compound, space group, functional, remark, mixing energy relative to Cu4InSb and Au4InSb in the F-43m structure [meV per atom]
AuCu3InSb, #160, DFT-LDA, doubtful: it includes the strain energy of another functional's geometry, -6.613